Simulation summary

With PET-OMat-S (machine-learned potential), we obtain for HfZrV2H8 [R-3m] (remark: doubtful: the cell and its end members may not have kept one structure) an energy of mixing from ZrVH4 and HfVH4 in the R-3m structure of -0.067 meV/atom.